DFT results

We ran LDA on B-doped wurtzite Al0.67Sc0.33N with B on 8.33% of cation sites ((0001) growth plane, +2% biaxial strain, disorder represented by a single quasi-random Al28Sc16B4N48 supercell) (remark: not checked against measurements) and found that its static dielectric constant perpendicular to c at fixed strain is 10.81 and its ε_33^S (static) is 19.63.